{"formula": "rhombohedral Ge3As2Te6", "sg": "R-3m", "xc": "r2SCAN+rVV10", "volume [Å³/atom]": 27.2}
{"formula": "tetragonal Pt4V", "sg": "I4/m", "xc": "r2SCAN meta-GGA", "calculated band gap [eV]": 0.00}